pyrochlore cadmium pyroantimonate by HSE06 → calculated smallest direct band-gap energy E_g,dir 2.38 eV, calculated band gap in the presence of spin-orbit coupling 2.24 eV, calculated direct band gap with SOC 2.35 eV
MgSnGe2O6 (C2/c) by HSE06 → calculated E_gap 3.05 eV